* LiMgN (lithium magnesium nitride) (R-3m): r2SCAN+rVV10 with independent particles and HSE06's gap, where absorption reaches 1 per μm optical absorption edge taken at α = 1 μm⁻¹ 2.87 eV
* OsBeGe (P4/nmm): r²SCAN net spin moment 0.00 μB/atom
* Sc2TcZn (Fm-3m): anisotropic Eliashberg theory in PBEsol critical temperature within the anisotropic Migdal–Eliashberg formalism 0.9 K
* YTh2Pd2 (R-3): r²SCAN Fermi velocity 2.07 10⁵ m/s
* Ti3Mo3Ir2 (R32): LDA mass per unit volume 11.52 g cm⁻³, density of states at the Fermi level 0.70 per eV per atom
* TlSeH (I4/m): r²SCAN r2SCAN-calculated ε_inf 7.31
* Zr2BN (Cmcm): r2SCAN, at 300 K with vibrations mean atomic volume at T = 300 K (r²SCAN, lattice vibrations included) 12.99 Å^3/atom
* Li2Pt2H3 (Pmmm): r²SCAN ΔH_f -0.47 eV/atom
* LaPdIn2 (Cmcm): PBEsol superconducting coherence length in the clean limit 74 nm, λ⟨ω²⟩ 84 meV², Fermi-surface variation of the superconducting energy gap Δ 29 %, λ_L (clean limit) 78 nm, ω_log 8.6 meV, depairing critical current density in the clean limit 22 MA/cm²
* Li6Mg5In4Cl20 (I4/mmm): HSE06 computed minimum direct band gap 4.49 eV
* LiAsF6 (lithium hexafluoroarsenate) (Fm-3m): r²SCAN ΔH_f -2.57 eV/atom
* Ca2Pd3Be (R-3m): phonons alone in PBEsol, at 300 K electron mean free path λ (300 K) 16.1 nm
* RbGaSe2 (C2/c), temperature: 300: Boltzmann equation in PET-MAD, on a structure that the potential relaxed and DFT didn't Tr(κ_L)/3 at 300 K (BTE, ML interatomic potential) 0.83 W/mK, MLIP-BTE lattice thermal conductivity κ_L in the best-conducting direction at 300 K 1.73 W/mK, smallest eigenvalue of κ_lat (ML potential, phonon BTE, T = 300 K) 0.38 W/mK, κ_ph anisotropy ratio (max/min, 300 K, MLFF + BTE) 4.49, orientation-averaged phonon thermal conductivity at 300 K excluding phonon-isotope scattering (BTE with MLIP force constants) 0.85 W/mK, average phonon linewidth-to-frequency ratio at 300 K from the Boltzmann transport equation with a machine-learned interatomic potential 5.2 %
* NaBeBO3 (P6_3/m): r2SCAN+rVV10 (remark: without LO-TO splitting) ω_max(Γ) 1273 cm^-1
* PdAg2Cd (P4/mmm): r²SCAN mass per unit volume 10.57 g cm⁻³, ΔE vs. competing phases 23 meV/atom, cohesion energy 2.93 eV/atom, density of states at the Fermi level 0.28 per eV per atom
* CoScO3 (R3c): DD-r2SCANH computed bandgap energy 3.09 eV
* LiAgSn2Te3 (R3m): r²SCAN electronic part of the relative permittivity (ε_el) 20.66, lowest zone-center optical phonon frequency 20 cm^-1, highest phonon frequency at Γ with the non-analytical term correction 301 cm^-1
* Na2TaNbO6 (R3): r2SCAN+rVV10 mean atomic volume 11.8 Å^3/atom
* Si2HI (P3m1): r2SCAN+rVV10, averaged at 300 K ⟨m_h*⟩ 1.00 m_0
* LiSbSi2O6 (C2/c): HSE06 computed minimum direct band gap 4.88 eV
* CaAs (P-62m): r2SCAN+rVV10 ΔH_f -1.29 eV/atom
* PdTe (palladium monotelluride) (R-3m): phonons alone in PBEsol, at 300 K electron mean free path λ (300 K) 5.6 nm
* Na2LuSiO4F (Pbcn): a learned potential, on a structure that the potential relaxed and DFT didn't volume after relaxation with a machine-learning interatomic potential instead of DFT 12.99 Å^3/atom, ΔE_f with both energy and relaxation from an ML potential instead of DFT -3.188 eV/atom, ΔE_MLIP vs. competing phases (MLIP-relaxed, not DFT-relaxed) 75 meV/atom
* Rh2SbTe2 (P6_3/mmc): r²SCAN mean atomic volume 22.6 Å^3/atom